## Zr3Mo3N4 in No. 155, neutral H interstitial, 40-atom simulation cell, with respect to the elemental phases
hybrid DFT (HSE06) results
remark: doubtful: it includes the strain energy of another functional's geometry
energy of formation: 0.08 eV

## HfSeTe, neutral Se-site vacancy (site 2 of 3) in a sheet, 27-atom simulation cell, with respect to the elemental phases
PET-OMat-S+D3(BJ) (machine-learned potential) results
energy of formation: 3.33 eV

## Hf2Zr2TiN5 in No. 107, neutral antisite Zr on the Hf sublattice (site 1 of 2), 50-atom simulation cell, with respect to the elemental phases
PET-MAD-S 1.6 (machine-learned potential) results
energy of formation: -0.15 eV

## LaRh4Ge2 in No. 136, neutral Rh-site vacancy, 28-atom simulation cell, with respect to the elemental phases
PET-MAD-S 1.6 (machine-learned potential) results
energy of formation: 1.62 eV

## Ca4GeSe5 in No. 79, neutral H interstitial, 30-atom simulation cell, with respect to the elemental phases
hybrid DFT (HSE06) results
remark: doubtful: it includes the strain energy of another functional's geometry
energy of formation: 1.52 eV

## Ti4Zn in I4/mmm, neutral Ti-on-Zn antisite, 25-atom cell, Ti-rich
PET-MAD-S 1.6 (machine-learned potential) results
remark: doubtful: it relaxed to a cell whose proportions differ from the given one's by over 8%
energy of formation: 0.74 eV

## Nb3Mo3CoAl in No. 146, neutral Co-site vacancy, 32-atom simulation cell, with respect to the elemental phases
DFT (PBEsol) results
energy of formation: 2.96 eV

## ScIn2N3 in No. 71, neutral In-site vacancy, 30-atom simulation cell, with respect to the elemental phases
DFT (PBEsol) results
remark: doubtful
energy of formation: 4.48 eV